Y3Rh2Sn, (101) film, about 10 Å thick (on the ordered crystal's own axes), with Ir for the outermost Rh by HSE -> electronic density of states near the Fermi level (within about 0.2 eV) 0.442 states/eV per atom
CuRuO4 (space group Pnc2, orthorhombic), titanium replacing ruthenium (Ti(Ru)), sublattice concentration 1/4 by HSE -> largest local spin magnetic moment μ_spin 1.654 Bohr magnetons
UNa2F6 (space group P-3, trigonal) by GGA-PBEsol -> unit-cell edge length a 6.087 Å, unit-cell edge length c 7.168 Å
VW8 (space group I4/mmm) by HISS -> electronic density of states near the Fermi level (within about 0.2 eV) 0.260 states/eV per atom
AlAgY (space group P31m, trigonal) by r²SCAN -> electronic density of states near the Fermi level (within about 0.4 eV) 0.535 states/eV per atom
Fe2CoNi (space group Pmmm) by MACE-MPA-0 (machine-learned potential) (remark: without LO-TO splitting) -> highest phonon wavenumber at q = 0 (without LO–TO splitting) 223 cm^-1
GaBiO3 (space group Pnma, orthorhombic), (001) slab, 10.8 Å thick by r²SCAN+D3(BJ) (remark: doubtful: the cells may differ in a second way, such as a distortion that only some of them made, so their differences needn't come from the stated change) -> CBM depth below vacuum 2.1 eV
cobalt(II) sulfide (space group P-3m1, trigonal) by PBEsol+DMFT -> maximum long-time d-shell magnetic moment in the paramagnetic phase 0.283 Bohr magnetons, largest equal-time local magnetic moment of any d shell 1.414 Bohr magnetons
Sn2Ta (space group P6222, hexagonal), (0001) slab, 7.4 Å thick by r²SCAN -> average distance from each atom to its closest neighbor 2.844 Å, geometric slab thickness excluding atomic radii 5.332 Å, shortest nearest-neighbor distance 2.742 Å
Rh4Sc4Y5 (space group I4/m, tetragonal), (101) slab, 11.8 Å thick by HSE -> electron work function 3.1 eV
Sn3GeSSe7 (space group Cm), sheet, 2 layers by r²SCAN+D3(BJ) (remark: doubtful) -> ionization potential (IP) 6.2 eV
Sn4Co (space group Ccce, orthorhombic) by MACE-MPA-0 (machine-learned potential) -> mean atomic volume 23 A^3/atom
Al2SrS2Se2 (space group Cccm, orthorhombic) by r²SCAN -> mean atomic volume 25 A^3/atom
NiCaPN, (100) thin film, ~7 Å thick, indexed on the ordered crystal's axes, outermost Ca replaced by Ba by r²SCAN -> electronic density of states near the Fermi level (within about 0.2 eV) 0.375 states/eV per atom
ZrHf4Se6Te4 (space group P3m1, trigonal), neutral native selenium interstitial (Se(i)), 45-atom supercell, elemental reference states by GGA-PBEsol (remark: doubtful: it includes the strain energy of another functional's geometry) -> E_f 1.2 eV
ZnSn3O4 (space group Amm2, orthorhombic), 2D form, 1-layer-thick film by LDA (remark: doubtful: it includes the strain energy of another functional's geometry) -> E_f -1.2 eV atom⁻¹